tetragonal PtS, -0.5% uniaxial strain along [100] by rev-vdW-DF2 (remark: without LO-TO splitting) => highest Γ-point phonon frequency 463 cm⁻¹
GaAl2P3 (space group Imm2) by r2SCAN (remark: without LO-TO splitting) => highest Γ-point phonon frequency 447 cm⁻¹
Cu4Si (space group I4/m) by PET-MAD-S 1.6 (machine-learned potential) (remark: without LO-TO splitting) => highest Γ-point phonon frequency 274 cm⁻¹
Pb3PtS7Te (space group R3m), on the lattice of Sn3PtS7Te by PBEsol (remark: doubtful: differences from other cells or methods may come from unequal k-meshes, smearings or other settings; without LO-TO splitting) => highest Γ-point phonon frequency 309 cm⁻¹
ordered Cs1.5K0.5Se (space group P-4m2) by PET-OMAD-S (machine-learned potential) (remark: without LO-TO splitting) => highest Γ-point phonon frequency 123 cm⁻¹
KBiSSe (space group R3m) by PET-MAD-S 1.6 (machine-learned potential) (remark: without LO-TO splitting) => highest Γ-point phonon frequency 224 cm⁻¹
rock-salt PbSe (space group Fm-3m), +6.75% shear strain between [110] and [001] by GFN1-xTB (tight binding) (remark: without LO-TO splitting) => highest Γ-point phonon frequency 29 cm⁻¹; vs expt.: unstrained PbSe (NaCl type, Fm-3m): zone-centre TO phonon = 44 cm⁻¹ (77 K)
Co2NiRu5 (space group I4/mmm) by PBEsol (remark: without LO-TO splitting) => highest Γ-point phonon frequency 252 cm⁻¹
ScRu2P2 (space group I4/mmm) by PBEsol (remark: without LO-TO splitting) => highest Γ-point phonon frequency 516 cm⁻¹
PTe (space group I4/mmm) by PBEsol (remark: without LO-TO splitting) => highest Γ-point phonon frequency 362 cm⁻¹
WMo2S2Se4 (space group Cm), +1.2% uniaxial strain along [010] by rVV10 (remark: without LO-TO splitting) => highest Γ-point phonon frequency 382 cm⁻¹
1T-SiTe2, +1% uniaxial strain along [11-20] by optB88-vdW (remark: without LO-TO splitting) => highest Γ-point phonon frequency 289 cm⁻¹
TaRuN2 (space group Pmma) by MACE-MPA-0 (machine-learned potential) (remark: without LO-TO splitting) => highest Γ-point phonon frequency 430 cm⁻¹
CoAl2 (space group Fm-3m) by HISS (remark: without LO-TO splitting) => highest Γ-point phonon frequency 341 cm⁻¹
Al2BiSbO8 (space group Cmmm) by MACE-MPA-0 (machine-learned potential) (remark: without LO-TO splitting) => highest Γ-point phonon frequency 711 cm⁻¹
rock-salt ZrN (space group Fm-3m), +4.5% shear strain between [001] and [110] by MACE-MPA-0 (machine-learned potential) (remark: without LO-TO splitting) => highest Γ-point phonon frequency 414 cm⁻¹